Relaxed structures from a DFT study of an In vacancy near the interface of Al2O3 on cation-terminated In0.5Ga0.5As(001)

They can include metastable forms and reference structures, such as a clean host or a free molecule. Learned potentials proposed many of the starting structures, and made any amorphous part.

A periodic cell (Al58As48Ga28H2In27O98, net moment 1 μB), relaxed in r2SCAN:
261
Lattice="11.849 0 0 0 11.7451 0 0.4268 0.5867 31.418" pbc="T T T"
In 6.546 5.678 0.028
In 0.502 0.146 0.09
Ga 9.115 3.173 0.094
O 7.881 10.631 0.182
Ga 2.692 3.347 0.273
In 11.431 6.728 0.35
In 6.112 0.093 0.491
Ga 2.904 9.207 0.903
Ga 8.979 9.318 0.914
As 4.371 4.837 1.523
As 7.652 1.862 1.644
As 10.287 4.747 1.678
As 7.542 7.501 1.782
As 1.715 1.699 1.863
As 10.562 10.85 1.926
As 1.484 7.659 2.038
As 4.399 10.668 2.075
In 5.966 3.368 3.037
Ga 8.986 0.402 3.24
In 0.057 3.217 3.161
Ga 3.072 6.149 3.223
Ga 8.941 6.136 3.266
In 6.001 8.994 3.319
Ga 3.041 0.446 3.489
In 0.062 9.415 3.616
As 1.722 4.623 4.643
As 7.669 10.527 4.636
As 4.594 1.863 4.687
As 10.265 1.851 4.733
As 7.554 4.683 4.688
As 10.326 7.634 4.736
As 4.3 7.662 4.76
As 1.697 10.983 5.222
In 6.089 0.25 6.123
Ga 3.057 3.118 6.124
In 0.147 6.143 6.106
Ga 8.901 3.229 6.216
In 5.945 6.146 6.183
Ga 9.018 9.132 6.233
Ga 3.051 9.172 6.319
As 1.648 1.333 7.208
As 10.474 10.761 7.35
As 4.362 4.623 7.618
As 10.372 4.658 7.576
As 7.623 7.574 7.608
As 7.609 1.715 7.668
As 1.661 7.626 7.655
As 4.567 10.511 7.68
In 11.885 2.959 8.89
Ga 3.055 0.21 8.978
In 11.815 9.178 8.959
Ga 9.032 11.889 8.995
In 5.992 3.189 9.095
Ga 3.009 6.093 9.064
Ga 9.007 6.12 9.07
In 6.062 8.977 9.162
As 1.624 4.535 10.403
As 10.337 1.625 10.525
As 4.374 1.694 10.502
As 7.631 4.664 10.529
As 10.363 7.595 10.512
As 1.662 10.511 10.474
As 4.401 7.503 10.558
As 7.651 10.496 10.556
Ga 3.01 3.176 11.937
Ga 2.986 9.003 11.92
In 6.036 0.256 11.964
Ga 9.005 3.188 11.964
In 11.935 6.058 11.961
Ga 8.98 9.001 12.01
In 11.962 11.949 12.03
In 6.049 6.1 12.065
As 4.384 10.467 13.317
As 7.628 1.768 13.437
As 4.399 4.599 13.444
As 1.654 1.784 13.457
As 10.363 4.611 13.501
As 1.654 7.567 13.473
As 10.334 10.446 13.474
As 7.656 7.557 13.557
Ga 3.076 11.984 14.721
Ga 3.053 6.083 14.893
In 5.985 9.117 14.868
Ga 8.995 12 14.851
In 5.97 3.15 14.973
Ga 9.021 6.035 15.037
In 11.82 8.935 15.025
In 11.934 3.193 15.075
As 1.61 10.667 16.179
As 4.495 1.44 16.319
As 7.461 10.745 16.282
As 4.495 7.535 16.35
As 10.364 1.557 16.464
As 7.638 4.514 16.499
As 1.771 4.688 16.467
As 10.383 7.407 16.663
Ga 2.908 9.035 17.395
Ga 8.763 9.096 17.477
Ga 3.077 2.893 17.617
In 6.42 6.427 17.776
In 0.431 0.471 17.994
Ga 8.878 2.796 17.979
O 1.534 7.991 18.146
In 6.091 0.379 18.272
In 0.506 6.174 18.292
O 7.384 8.149 18.375
O 1.625 2.111 18.577
O 7.856 1.482 18.92
O 4.342 3.327 18.934
H 9.653 3.681 18.991
O 2.834 10.012 19.074
O 8.765 10.153 19.101
O 3.381 6.023 19.504
O 4.351 0.699 19.6
Al 1.373 8.979 19.58
Al 7.24 9.287 19.744
O 5.747 10.247 19.662
O 0.744 4.619 19.757
Al 4.59 4.836 19.776
O 6.083 5.828 19.779
O 11.527 9.341 19.834
O 11.672 11.769 19.931
Al 1.173 2.949 20.066
Al 10.208 10.638 20.114
Al 4.058 10.783 20.137
O 11.813 6.96 20.465
Al 4.399 2.245 20.574
Al 8.036 1.478 20.743
O 11.492 2.501 20.83
O 6.3 2.212 20.895
O 2.288 8.322 20.946
Al 3.123 6.814 20.991
O 9.599 0.489 21.107
O 2.622 2.93 21.086
Al 0.487 5.513 21.242
O 7.224 8.209 21.188
Al 6.224 6.714 21.348
Al 11.034 8.342 21.335
O 4.775 4.03 21.369
O 9.615 9.536 21.399
O 8.597 3.099 21.497
Al 11.456 0.836 21.614
O 3.215 10.624 21.792
Al 6.739 3.695 21.904
O 7.373 11.938 21.929
Al 10.324 3.287 21.952
O 2.151 5.662 21.987
O 4.578 6.935 21.979
O 4.332 1.203 22.177
O 10.991 4.913 22.234
O 1.273 0.928 22.389
Al 3.098 4.082 22.437
O 6.958 5.446 22.354
O 9.927 7.395 22.476
Al 8.523 8.558 22.494
O 0.363 9.052 22.526
Al 2.181 9.252 22.466
Al 6.012 1.097 22.619
Al 9.01 11.505 22.81
Al 2.899 12.109 22.823
O 10.893 11.444 23.015
O 11.035 2.34 23.274
O 6.553 2.707 23.358
Al 10.313 6.031 23.493
O 1.636 3.751 23.615
O 2.908 8.106 23.634
O 4.188 4.76 23.697
O 8.584 9.971 23.667
Al 1.059 2.065 23.794
Al 3.833 6.566 23.801
O 7.632 7.697 23.836
Al 11.831 10.229 23.817
O 8.871 1.17 23.964
Al 7.303 5.995 24.042
O 1.818 10.339 24.065
O 8.978 5.183 24.244
O 6.2 0.476 24.39
O 2.825 1.289 24.365
O 11.776 6.362 24.461
Al 7.364 1.792 24.606
Al 1.211 5.109 24.74
O 5.303 6.821 24.737
Al 10.336 1.701 24.924
Al 2.428 8.987 25.098
Al 8.202 8.953 25.101
O 12.115 1.457 25.245
O 11.046 9.572 25.248
Al 5.058 4.672 25.253
O 6.822 4.802 25.256
O 2.657 5.948 25.258
O 6.379 9.561 25.397
O 9.496 7.58 25.571
Al 8.559 4.162 25.728
Al 11.425 7.779 25.72
O 10.263 3.379 25.812
Al 3.72 1.474 25.891
Al 5.42 8.173 25.892
Al 6.108 11.243 25.87
O 4.646 3.044 25.979
O 7.857 2.536 26.071
O 1.269 8.327 26.22
O 3.751 8.764 26.223
O 9.772 0.52 26.304
O 1.06 4.315 26.328
O 4.6 11.818 26.554
O 8.61 9.719 26.703
Al 10.308 10.523 26.709
Al 0.766 1.065 26.854
O 4.55 5.38 26.919
Al 2.638 5.122 27.038
O 2.421 1.502 27.136
Al 11.444 3.689 27.119
O 11.159 6.601 27.094
Al 9.393 6.681 27.083
O 6.582 7.499 27.098
O 12.121 11.191 27.082
O 6.974 12.065 27.231
O 8.733 5.074 27.268
Al 8.479 1.305 27.395
Al 2.62 8.112 27.609
Al 4.877 3.678 27.752
O 11.58 2.087 27.891
O 1.934 6.471 27.999
Al 7.633 8.873 28.049
Al 5.608 6.359 28.143
O 3.125 3.825 28.229
O 10.831 9.48 28.235
O 4.175 7.581 28.435
Al 5.438 12.106 28.376
O 4.937 2.102 28.483
O 8.786 2.701 28.548
O 6.275 4.643 28.499
Al 12.127 6.243 28.497
O 8.874 7.497 28.493
O 6.046 9.742 28.455
Al 12.233 10.43 28.638
Al 8.019 4.254 28.735
O 11.773 4.524 28.715
O 1.978 9.537 28.707
Al 3.106 1.964 28.771
O 9.258 12.092 28.867
O 3.73 11.91 29.167
Al 10.613 1.413 29.259
Al 9.994 8.513 29.487
Al 5.198 8.591 29.456
O 8.435 9.541 29.535
O 11.463 7.231 29.737
O 11.784 11.783 29.749
O 6.205 7.15 29.757
Al 3.038 10.483 29.788
Al 8.097 11.198 29.835
O 1.746 2.148 29.936
O 6.526 12.039 29.869
Al 0.672 3.562 30.041
O 8.344 4.795 30.445
O 10.919 2.7 30.583
O 4.182 9.388 30.631
H 4.164 3.265 30.738
O 1.525 4.67 31.089
O 10.445 8.872 31.209
O 2.14 10.793 31.266

A periodic cell (Al58As48Ga28H2In27O98, net moment 1 μB), relaxed in r2SCAN:
261
Lattice="11.849 0 0 0 11.7451 0 0.4268 0.5867 31.418" pbc="T T T"
In 6.537 5.674 0.03
In 0.451 0.133 0.062
Ga 9.107 3.185 0.1
O 7.904 10.65 0.146
Ga 2.659 3.418 0.254
In 11.412 6.711 0.347
In 6.164 0.125 0.463
Ga 2.871 9.207 0.883
Ga 8.971 9.33 0.907
As 4.343 4.859 1.54
As 7.645 1.89 1.663
As 10.279 4.734 1.669
As 1.586 1.776 1.819
As 7.493 7.53 1.777
As 10.551 10.859 1.927
As 1.47 7.653 2.021
As 4.435 10.651 2.009
Ga 3.292 0.745 3.074
In 5.936 3.382 3.057
Ga 8.87 6.09 3.209
Ga 9.067 0.519 3.272
In 11.775 3.2 3.295
Ga 3.062 6.182 3.251
In 5.972 8.987 3.394
In 11.879 9.366 3.596
As 1.707 4.624 4.641
As 10.32 7.52 4.649
As 7.718 10.536 4.606
As 7.482 4.722 4.696
As 4.558 1.844 4.755
As 4.165 7.757 4.826
As 10.412 1.688 4.91
As 0.865 10.806 5.829
In 6.085 0.155 6.127
Ga 8.936 3.211 6.055
In 0.104 6.085 6.134
Ga 9.044 9.023 6.096
Ga 3.003 3.159 6.175
In 5.898 6.229 6.162
Ga 2.733 9.165 6.463
As 1.633 1.502 7.434
As 10.677 10.447 7.364
As 7.656 1.692 7.574
As 4.441 4.597 7.623
As 10.316 4.622 7.579
As 7.636 7.614 7.601
As 4.435 10.52 7.646
As 1.668 7.418 7.772
Ga 9.163 0.29 8.944
In 11.961 3.082 8.94
Ga 3.07 0.279 9.043
Ga 9.001 6.105 9.044
In 6.065 3.135 9.083
Ga 3.116 6.003 9.143
In 6.042 9.045 9.101
In 11.93 8.969 9.136
As 7.759 10.521 10.437
As 4.442 1.698 10.547
As 10.424 1.687 10.543
As 1.678 4.561 10.514
As 7.647 4.653 10.531
As 1.706 10.509 10.509
As 4.464 7.527 10.563
As 10.337 7.513 10.588
In 6.142 0.253 11.937
Ga 3.042 9.009 11.943
Ga 3.06 3.163 11.989
Ga 9.028 3.192 11.973
In 11.983 6.059 12.042
Ga 8.989 9.013 12.001
In 11.99 11.94 12.047
In 6.082 6.101 12.069
As 4.467 10.473 13.303
As 1.691 1.765 13.479
As 7.669 1.772 13.455
As 4.436 4.613 13.469
As 10.393 4.593 13.53
As 1.697 7.596 13.509
As 10.345 10.449 13.474
As 7.681 7.562 13.56
Ga 3.135 11.974 14.718
Ga 3.082 6.09 14.913
In 6.014 9.106 14.884
Ga 9.023 12.001 14.866
In 6.002 3.155 14.984
Ga 9.053 6.039 15.041
In 11.843 8.953 15.037
In 11.964 3.172 15.097
As 1.649 10.672 16.177
As 4.523 1.447 16.325
As 7.482 10.747 16.288
As 4.518 7.536 16.37
As 10.392 1.542 16.484
As 7.672 4.518 16.505
As 1.791 4.689 16.472
As 10.405 7.417 16.666
Ga 2.924 9.034 17.403
Ga 8.781 9.101 17.483
Ga 3.092 2.895 17.617
In 6.447 6.423 17.781
In 0.463 0.459 18.004
Ga 8.903 2.794 17.986
O 1.545 7.993 18.147
In 6.105 0.382 18.274
In 0.519 6.175 18.291
O 7.403 8.15 18.377
O 1.641 2.113 18.577
O 7.869 1.486 18.919
O 4.354 3.33 18.933
H 9.677 3.68 18.998
O 2.837 10.017 19.078
O 8.772 10.159 19.106
O 3.387 6.025 19.504
O 4.357 0.7 19.597
Al 1.376 8.98 19.58
Al 7.248 9.291 19.744
O 5.752 10.247 19.658
O 0.753 4.621 19.756
Al 4.597 4.84 19.776
O 6.09 5.831 19.78
O 11.527 9.34 19.828
O 11.685 11.767 19.939
Al 1.18 2.951 20.062
Al 10.215 10.643 20.115
Al 4.064 10.786 20.137
O 11.82 6.962 20.464
Al 4.404 2.248 20.57
Al 8.043 1.48 20.741
O 11.497 2.503 20.819
O 6.305 2.211 20.891
O 2.292 8.324 20.946
Al 3.127 6.818 20.99
O 9.606 0.492 21.105
O 2.628 2.933 21.083
Al 0.493 5.515 21.24
O 7.228 8.212 21.186
Al 6.228 6.718 21.348
Al 11.036 8.343 21.332
O 4.782 4.031 21.367
O 9.62 9.542 21.402
O 8.6 3.102 21.492
Al 11.458 0.842 21.617
O 3.221 10.625 21.793
Al 10.328 3.289 21.94
Al 6.74 3.697 21.9
O 7.377 11.936 21.919
O 2.156 5.665 21.986
O 4.582 6.938 21.978
O 4.337 1.205 22.171
O 10.995 4.914 22.228
O 1.278 0.929 22.384
Al 3.102 4.083 22.433
O 6.961 5.447 22.35
O 9.926 7.395 22.47
Al 8.525 8.56 22.491
O 0.364 9.055 22.522
Al 2.182 9.256 22.465
Al 6.017 1.097 22.61
Al 9.01 11.503 22.805
Al 2.903 12.113 22.816
O 10.893 11.447 23.02
O 11.039 2.333 23.257
O 6.554 2.707 23.353
Al 10.314 6.03 23.485
O 1.636 3.752 23.608
O 2.907 8.107 23.632
O 4.189 4.76 23.694
O 8.58 9.971 23.665
Al 1.066 2.065 23.789
Al 3.831 6.567 23.797
O 7.628 7.696 23.829
Al 11.83 10.228 23.817
O 8.866 1.176 23.951
Al 7.308 5.993 24.036
O 1.816 10.339 24.064
O 8.979 5.181 24.234
O 6.199 0.472 24.379
O 2.825 1.294 24.357
O 11.775 6.362 24.453
Al 7.36 1.791 24.602
Al 1.211 5.11 24.733
O 5.297 6.817 24.74
Al 10.338 1.694 24.905
Al 8.194 8.949 25.096
Al 2.424 8.987 25.096
O 12.116 1.456 25.236
Al 5.059 4.678 25.25
O 11.039 9.565 25.241
O 6.823 4.802 25.25
O 2.656 5.947 25.255
O 6.371 9.556 25.392
O 9.488 7.574 25.565
Al 8.559 4.157 25.715
Al 11.421 7.777 25.715
O 10.259 3.373 25.79
Al 3.713 1.478 25.885
Al 5.412 8.17 25.894
Al 6.096 11.239 25.857
O 4.645 3.046 25.973
O 7.851 2.534 26.071
O 1.264 8.325 26.214
O 3.746 8.766 26.222
O 9.766 0.512 26.28
O 1.056 4.314 26.318
O 4.591 11.819 26.543
O 8.601 9.713 26.698
Al 10.299 10.519 26.703
Al 0.756 1.063 26.848
O 4.548 5.378 26.918
Al 2.632 5.122 27.033
O 2.413 1.504 27.128
Al 11.436 3.69 27.1
O 11.156 6.6 27.086
Al 9.391 6.673 27.076
O 6.578 7.492 27.095
O 12.11 11.188 27.069
O 6.962 12.062 27.214
O 8.742 5.059 27.26
Al 8.474 1.29 27.372
Al 2.61 8.11 27.604
Al 4.874 3.676 27.745
O 11.568 2.091 27.876
O 1.926 6.469 27.995
Al 7.627 8.859 28.043
Al 5.606 6.35 28.141
O 3.121 3.825 28.222
O 10.82 9.474 28.229
O 4.168 7.577 28.426
Al 5.428 12.109 28.364
O 4.929 2.103 28.481
O 8.822 2.683 28.544
O 6.283 4.629 28.483
Al 12.119 6.24 28.493
O 8.868 7.484 28.487
O 6.042 9.732 28.453
Al 12.215 10.434 28.629
Al 8.029 4.239 28.727
O 11.753 4.522 28.696
O 1.963 9.539 28.697
Al 3.094 1.966 28.764
O 9.243 12.069 28.826
Al 10.559 1.443 29.23
O 3.723 11.91 29.153
Al 9.986 8.503 29.484
Al 5.187 8.584 29.452
O 8.424 9.524 29.531
O 11.453 7.23 29.73
O 11.747 11.794 29.723
O 6.188 7.136 29.756
Al 3.028 10.486 29.771
Al 8.089 11.184 29.806
O 6.526 12.039 29.848
O 1.732 2.151 29.926
Al 0.649 3.56 30.021
O 8.336 4.788 30.434
O 10.902 2.702 30.576
O 4.162 9.384 30.618
H 4.131 3.292 30.752
O 1.491 4.704 31.045
O 10.423 8.857 31.213
O 2.128 10.808 31.246

A periodic cell (Al58As48Ga28H2In27O98, charge +1), relaxed in r2SCAN:
261
Lattice="11.849 0 0 0 11.7451 0 0.4268 0.5867 31.418" pbc="T T T"
In 0.447 0.126 0.034
In 6.536 5.618 0.02
Ga 9.1 3.123 0.109
Ga 2.651 3.353 0.235
O 7.807 10.555 0.153
In 11.438 6.567 0.284
In 6.09 0.054 0.472
Ga 8.934 9.242 0.838
Ga 2.894 9.201 0.865
As 4.383 4.772 1.544
As 7.647 1.793 1.672
As 10.258 4.681 1.7
As 1.672 1.68 1.8
As 7.515 7.446 1.776
As 1.528 7.518 1.863
As 10.517 10.759 1.852
As 4.37 10.656 2.073
In 0.049 3.161 3.148
In 5.958 3.292 3.074
Ga 8.99 0.296 3.216
Ga 3.119 6.163 3.182
Ga 8.88 6.053 3.259
In 5.972 8.959 3.286
In 11.864 9.136 3.345
Ga 2.916 0.398 3.433
As 1.653 4.704 4.601
As 7.592 10.532 4.643
As 4.474 1.789 4.719
As 7.568 4.598 4.736
As 10.298 7.531 4.695
As 10.331 1.702 4.757
As 4.294 7.664 4.784
As 1.511 10.664 4.903
Ga 3.337 3.562 5.89
Ga 8.956 9.058 6.091
In 6.026 0.24 6.201
In 11.916 6.105 6.203
In 6.034 6.201 6.162
As 11.867 0.428 6.295
Ga 9.018 3.213 6.255
Ga 2.977 9.177 6.314
As 10.368 10.595 7.496
As 7.625 1.724 7.651
As 10.553 4.465 7.724
As 4.443 4.722 7.68
As 1.654 7.607 7.661
As 7.647 7.637 7.652
As 4.293 10.715 7.718
In 0.588 2.669 8.941
Ga 9.037 0.301 9.103
In 6.035 3.187 9.128
Ga 9.087 6.07 9.063
Ga 3.014 6.151 9.132
In 5.963 9.136 9.097
In 11.935 9.136 9.093
Ga 2.815 0.521 9.171
As 10.454 1.742 10.516
As 1.657 4.618 10.487
As 7.652 4.701 10.537
As 10.36 7.605 10.534
As 7.654 10.541 10.522
As 4.414 1.776 10.6
As 4.432 7.584 10.557
As 1.657 10.581 10.586
In 6.088 0.301 12.013
Ga 9.053 3.237 11.971
Ga 3.061 3.29 12.017
In 11.962 6.114 12.021
Ga 3.024 9.042 11.977
Ga 8.969 9.037 12.015
In 11.907 0.25 12.118
In 6.07 6.155 12.067
As 4.419 10.517 13.34
As 1.675 1.837 13.468
As 7.676 1.824 13.455
As 4.447 4.683 13.501
As 10.386 4.652 13.526
As 1.676 7.624 13.518
As 10.305 10.465 13.511
As 7.666 7.598 13.567
Ga 3.091 0.291 14.735
Ga 8.999 0.297 14.889
Ga 3.074 6.138 14.94
In 6 9.151 14.897
In 6.003 3.195 15
In 11.956 3.224 15.103
Ga 9.04 6.073 15.057
In 11.827 8.978 15.059
As 1.626 10.708 16.185
As 4.52 1.478 16.322
As 7.47 10.779 16.305
As 4.511 7.579 16.382
As 10.386 1.586 16.485
As 7.67 4.549 16.518
As 1.787 4.724 16.485
As 10.396 7.44 16.68
Ga 2.912 9.072 17.407
Ga 8.773 9.124 17.493
Ga 3.088 2.918 17.62
In 6.436 6.449 17.79
In 0.445 0.486 18.013
Ga 8.899 2.82 18.002
O 1.536 8.021 18.145
In 6.098 0.404 18.287
In 0.523 6.198 18.313
O 7.392 8.174 18.381
O 1.637 2.132 18.573
O 7.871 1.502 18.923
O 4.355 3.342 18.933
H 9.668 3.711 19.012
O 2.827 10.042 19.083
O 8.767 10.175 19.115
O 3.384 6.033 19.504
O 4.351 0.713 19.594
Al 1.372 9.001 19.587
O 5.748 10.263 19.666
O 0.755 4.631 19.761
Al 4.597 4.85 19.778
O 6.088 5.843 19.782
Al 7.242 9.307 19.755
O 11.521 9.346 19.833
O 11.683 11.774 19.943
Al 1.179 2.961 20.064
Al 10.213 10.652 20.123
Al 4.061 10.799 20.143
O 11.82 6.968 20.468
Al 4.403 2.258 20.571
Al 8.044 1.483 20.746
O 11.496 2.509 20.817
O 6.304 2.211 20.894
O 2.294 8.333 20.944
Al 3.127 6.825 20.991
O 9.607 0.499 21.114
O 2.629 2.937 21.082
Al 0.494 5.52 21.247
O 7.225 8.22 21.19
Al 11.033 8.349 21.335
O 4.784 4.035 21.365
Al 6.23 6.723 21.353
O 9.617 9.553 21.412
O 8.598 3.105 21.496
Al 11.455 0.852 21.627
O 3.222 10.628 21.797
Al 10.327 3.292 21.939
Al 6.741 3.697 21.903
O 7.376 11.934 21.921
O 2.158 5.671 21.991
O 4.582 6.939 21.981
O 4.335 1.21 22.169
O 10.995 4.915 22.23
O 1.278 0.929 22.384
Al 3.102 4.084 22.432
O 6.962 5.447 22.351
O 9.924 7.398 22.469
Al 8.522 8.562 22.495
O 0.367 9.057 22.522
Al 2.185 9.257 22.468
Al 6.016 1.097 22.607
Al 9.009 11.497 22.807
Al 2.904 12.117 22.814
O 10.891 11.449 23.032
O 11.038 2.324 23.249
O 6.553 2.705 23.356
Al 10.313 6.033 23.483
O 1.635 3.751 23.604
O 2.911 8.104 23.634
O 4.191 4.756 23.692
O 8.577 9.97 23.673
Al 1.067 2.064 23.789
Al 3.836 6.563 23.79
O 7.626 7.693 23.832
Al 11.833 10.228 23.817
O 8.86 1.169 23.959
Al 7.313 5.988 24.037
O 1.818 10.335 24.071
O 8.985 5.177 24.238
O 6.191 0.47 24.381
O 2.824 1.294 24.356
O 11.783 6.364 24.441
Al 7.354 1.786 24.606
Al 1.213 5.109 24.726
O 5.301 6.802 24.742
Al 10.339 1.677 24.897
Al 8.197 8.943 25.099
Al 2.429 8.982 25.098
O 12.116 1.451 25.235
Al 5.065 4.676 25.243
O 6.83 4.792 25.25
O 11.044 9.555 25.239
O 2.662 5.937 25.255
O 6.373 9.549 25.403
O 9.491 7.566 25.559
Al 8.56 4.141 25.709
Al 11.428 7.77 25.703
O 10.256 3.353 25.783
Al 3.713 1.476 25.88
Al 5.419 8.156 25.894
Al 6.09 11.232 25.855
O 4.646 3.043 25.971
O 7.845 2.52 26.083
O 1.27 8.315 26.217
O 3.753 8.757 26.224
O 9.77 0.496 26.287
O 1.055 4.309 26.312
O 4.588 11.817 26.549
O 8.612 9.697 26.705
Al 10.307 10.5 26.699
Al 0.757 1.05 26.844
O 4.559 5.371 26.921
Al 2.643 5.112 27.017
O 2.411 1.501 27.124
Al 11.438 3.667 27.086
Al 9.397 6.649 27.058
O 11.161 6.573 27.057
O 6.585 7.48 27.099
O 12.115 11.174 27.066
O 6.956 12.048 27.22
O 8.753 5.034 27.26
Al 8.472 1.264 27.367
Al 2.621 8.102 27.602
Al 4.88 3.674 27.738
O 11.571 2.075 27.878
O 1.944 6.455 27.988
Al 7.652 8.831 28.045
Al 5.615 6.338 28.141
O 3.122 3.821 28.216
O 10.838 9.447 28.226
Al 12.133 6.209 28.447
O 4.181 7.575 28.431
Al 5.418 12.122 28.355
O 4.927 2.106 28.483
O 8.861 2.658 28.549
O 6.299 4.614 28.486
O 8.88 7.451 28.478
O 6.093 9.713 28.488
Al 12.221 10.422 28.624
Al 8.044 4.211 28.721
O 11.757 4.5 28.688
O 1.971 9.53 28.697
Al 3.092 1.969 28.753
O 9.214 12.042 28.842
Al 10.523 1.44 29.212
O 3.716 11.914 29.151
Al 10.009 8.461 29.47
Al 5.206 8.571 29.458
O 8.462 9.49 29.54
O 11.464 7.179 29.693
O 11.736 11.786 29.714
O 6.19 7.109 29.77
Al 3.032 10.482 29.763
Al 8.043 11.141 29.793
O 1.742 2.155 29.935
O 6.5 12.041 29.85
Al 0.639 3.547 30.017
O 8.339 4.734 30.449
O 10.898 2.68 30.583
O 4.187 9.399 30.611
H 4.146 3.32 30.702
O 1.469 4.678 31.078
O 10.436 8.755 31.212
O 2.128 10.794 31.244
